## Cu2AgIr3 [P3m1], on the lattice of Co3AgCu2
mBEEF results
N(E) within ~0.2 eV of EF: 0.674 states/eV per atom

## WMn2Ge [P4/mmm], +1.5% biaxial strain in the (001) plane
PBEsol results
N(E) within ~0.2 eV of EF: 0.474 states/eV per atom
avg. Fermi velocity vF: 3.263 10⁵ m/s
strain energy per atom: 7.833 meV atom⁻¹
average in-plane normal stress (+ tensile, − compressive): 6.580 GPa

## SnInCu6 [P-6m2], -0.75% biaxial strain in the (0001) plane
optPBE-vdW results
N(E) within ~0.2 eV of EF: 0.309 states/eV per atom
strain energy per atom: 0.895 meV atom⁻¹
average in-plane normal stress (+ tensile, − compressive): -1.153 GPa

## Pd6FeMg [P4/mmm]
HSE06 results
N(E) within ~0.2 eV of EF: 0.430 states/eV per atom
spin polarization P close to the Fermi level: -50.21 %
largest on-site spin moment: 3.678 μ_B

## PdPtRu6 [Fm-3m], on the lattice of Fe6PtPd
HSE06 results
N(E) within ~0.2 eV of EF: 0.692 states/eV per atom

## UCs2I6 [P-3m1]
SOGGA11 results
remark: doubtful
N(E) within ~0.2 eV of EF: 1.110 states/eV per atom
spin polarization P close to the Fermi level: 100 %

## ReCsCl6 [R-3m], at 1 GPa
PBEsol+SOC results
N(E) within ~0.2 eV of EF: 0.569 states/eV per atom
largest on-site spin moment: 1.362 μ_B
magnitude of the largest atomic orbital magnetic moment: 0.245 μ_B

## Rh2Rb3CsSb4 [Amm2]
TASK results
remark: doubtful
N(E) within ~0.2 eV of EF: 0.444 states/eV per atom

## vanadium carbide [P6_3/mmc], started as NiAs type
WC results
N(E) within ~0.2 eV of EF: 0.782 states/eV per atom
avg. Fermi velocity vF: 2.678 10⁵ m/s

## Sc5Sb4S [I4/m]
WC results
N(E) within ~0.2 eV of EF: 0.301 states/eV per atom

## SnPtMg2 [Cmc2_1]
r2SCAN results
N(E) within ~0.2 eV of EF: 0.315 states/eV per atom

## B2 IrAl [Pm-3m], +3% uniaxial strain along [110]
PBEsol results
remark: doubtful
N(E) within ~0.2 eV of EF: 0.398 states/eV per atom

## Ti6O [P-31m], -2.4% biaxial strain in the (11-20) plane
PBEsol results
N(E) within ~0.2 eV of EF: 0.774 states/eV per atom
strain energy per atom: 13.61 meV atom⁻¹
average in-plane normal stress (+ tensile, − compressive): -6.245 GPa

## MnNi3Lu2Ge4 [P-4m2]
PBEsol+SOC results
N(E) within ~0.2 eV of EF: 0.552 states/eV per atom
largest on-site spin moment: 1.991 μ_B
magnitude of the largest atomic orbital magnetic moment: 0.021 μ_B

## Co4Ir2WMo [Amm2]
PBEsol results
N(E) within ~0.2 eV of EF: 0.795 states/eV per atom
spin polarization P close to the Fermi level: 5.39 %
largest on-site spin moment: 0.480 μ_B

## Y2CoNi4Si3 [P-4m2], +2% uniaxial strain along [100], other dimensions held
r2SCAN results
N(E) within ~0.2 eV of EF: 0.637 states/eV per atom
spin polarization P close to the Fermi level: -11.18 %
largest on-site spin moment: 1.951 μ_B
strain energy per atom: 4.301 meV atom⁻¹
stress along the uniaxial loading direction (positive for tension): 4.805 GPa

## CaPt2AlSn [P4/nmm], +2% uniaxial strain along [110]
WC results
N(E) within ~0.2 eV of EF: 0.550 states/eV per atom

## Ni7VGe2 [I4/mmm], at 4 GPa
MS2 results
N(E) within ~0.2 eV of EF: 0.442 states/eV per atom

## Al2Ni3PdZr2 [P3m1]
PBEsol results
remark: doubtful: the average over energy may be far from the value at the Fermi level itself, and can even change the other way
N(E) within ~0.2 eV of EF: 0.672 states/eV per atom

## Sc2FeVO6 [R3]
PBEsol results
remark: doubtful
N(E) within ~0.2 eV of EF: 0.391 states/eV per atom
spin polarization P close to the Fermi level: -100 %
largest on-site spin moment: 3.455 μ_B

## NiPd6 [C2/m]
HSE06 results
N(E) within ~0.2 eV of EF: 0.512 states/eV per atom
spin polarization P close to the Fermi level: -51.80 %
largest on-site spin moment: 1.563 μ_B

## NbPd2 [Immm], +2.4% biaxial strain in the (001) plane
r²SCAN+SOC results
N(E) within ~0.2 eV of EF: 0.618 states/eV per atom
avg. Fermi velocity vF: 5.330 10⁵ m/s
strain energy per atom: 19.96 meV atom⁻¹
average in-plane normal stress (+ tensile, − compressive): 8.190 GPa

## Pb2CSn [Ama2]
r2SCAN results
N(E) within ~0.2 eV of EF: 0.299 states/eV per atom

## TaHfGe [P4/nmm], at 2.5 GPa
LAK results
N(E) within ~0.2 eV of EF: 0.319 states/eV per atom